First-principles data

crystal, space group, system, method, remark, "r_min(S–Hf), charge state q = -2 [Å]", off-center displacement of S (charge state -2) [Å]
ordered Hf0.5Zr0.5O2, P-1, "S incorporated on the O sublattice, an ordered alloy, on the 2i site with 1 Hf + 2 Zr + 1 O neighbours at a mean 2.20 Å", r²SCAN, this charge state isn't settled, 2.37, 1.17